First-principles data

Within r2SCAN, IrSiP [Pmn21] is found to have a compression modulus of 203 GPa.

CuYMgAsP [P3m1] (superlattice period 1 + 1) was studied in r2SCAN, where its compression modulus equals 86 GPa.

Sc2NiPd [P4/mmm] (1 + 1 superlattice) was studied in SevenNet-l3i5 (machine-learned potential), where its compression modulus equals 103 GPa.

Within SevenNet-0 (machine-learned potential), Fe3Ru [P63/mmc] is found to have a compression modulus of 140 GPa.

Within PBEsol, Li2TaNbO4 [P-3m1] (2 + 2 superlattice) is found to have a compression modulus of 169 GPa.

AlGa2BP3Sb [P3m1] (superlattice period 1 + 1) was studied in MACE-MPA-0 (machine-learned potential), where its compression modulus equals 76 GPa.

ordered Al0.5Ga0.5N [R3m] (superlattice period 2 + 2) was studied in PBEsol, where its compression modulus equals 195 GPa.

Within PET-OMAD-S (machine-learned potential), KNaCd2Sb2 [P-3m1] is found to have a compression modulus of 23 GPa.

BSiGeAs [I212121] (1 + 1 superlattice) was studied in PET-MAD-S 1.6 (machine-learned potential), where its compression modulus equals 98 GPa.

hcp aluminium [P63/mmc] was studied in EAM (force field), where its compression modulus equals 81 GPa. Measurements on Al (Fm-3m) find a bulk modulus of 75 GPa (pure, soft).

Within PBEsol, ordered Sc0.5In0.5N [Pmm2] (superlattice period 3 + 3) is found to have a compression modulus of 142 GPa.

Within MACE-MPA-0 (machine-learned potential), ordered ZrIn0.5Al0.5 [Cmmm] is found to have a compression modulus of 99 GPa.